| Crystal | Theory | Remark | Result | lab value |
|---|---|---|---|---|
| interface between a-Ba0.9Ti0.1O1.1 and GaN | r2SCAN with hybrid band edges | a learned potential made the glass; this method failed a lab check: barrier for electrons | CBO (Ba0.9Ti0.1O1.1 relative to GaN) 1.218 eV | - |
| WN/3C-SiC(110) Schottky contact | r2SCAN with HSE06 band edges | this method failed its lab check | Schottky barrier to the conduction band 0.30 eV | WN on SiC (4H): Schottky barrier for electrons = 0.91 eV (n-type, before anneal) |
| orthorhombic W2C(010) deposited on orthorhombic FeSe2(010) | r2SCAN+rVV10 with HSE06 band edges | this method failed a lab check: a barrier's change between two metals on one substrate | Schottky barrier to the conduction band 0.75 eV; Schottky barrier to the valence band 0.80 eV | - |
| Ti3Au/Ga2AsSb(001) Schottky contact | r2SCAN with HSE06 band edges | this method failed its lab check | Schottky barrier to the conduction band 0.10 eV; Schottky barrier to the valence band 0.32 eV | - |
| NaTl-type LiGa(100) deposited on orthorhombic PbBr2(100) | r2SCAN+rVV10 with HSE06 band edges | this method failed a lab check: a barrier's change between two metals on one substrate | Schottky barrier to the conduction band 0.37 eV | - |
| BiOCl monolayer in contact with Au(111) | r2SCAN+rVV10 with HSE06 band edges | this method failed a lab check: a barrier's change between two contacts, against spectra | Schottky barrier to the conduction band 0.02 eV | - |
| Pt/InAlAs2(110) Schottky contact | r2SCAN with HSE06 band edges | this method failed a lab check: a barrier's change between two contacts on one III–V crystal; this method failed a lab check: a barrier's change between two nitrides or other such compounds on Si or Ge | Schottky barrier to the conduction band 0.54 eV | - |
| orthorhombic Mo2C(010) deposited on orthorhombic GeSe(100) | r2SCAN+rVV10 with HSE06 band edges | this method failed a lab check: a barrier's change between two metals on one substrate | Schottky barrier to the conduction band 0.10 eV; Schottky barrier to the valence band 1.23 eV | - |
| Bi/InAlAs2(001) Schottky contact | r2SCAN with HSE06 band edges | this method failed a lab check: a barrier's change between two contacts on one III–V crystal; this method failed a lab check: a barrier's change between two nitrides or other such compounds on Si or Ge | Schottky barrier to the conduction band 0.56 eV; Schottky barrier to the valence band 0.80 eV | - |
| orthorhombic PtSi(011) deposited on tetragonal TlInSe2(110) | r2SCAN+rVV10 with HSE06 band edges | this method failed a lab check: a barrier's change between two metals on one substrate | Schottky barrier to the conduction band -0.09 eV | - |
| Bi2Te3 monolayer in contact with Cu(100) | r2SCAN+rVV10 with HSE06 band edges | this method failed a lab check: a barrier's change between two contacts, against spectra | Schottky barrier to the conduction band -0.934 eV; Schottky barrier to the valence band 1.372 eV | - |
| PbI2 monolayer in contact with HfN(100) | r2SCAN+rVV10 with HSE06 band edges | the sheet didn't stay whole; this method failed a lab check: a barrier's change between two contacts, against spectra | Schottky barrier to the conduction band 0.141 eV | - |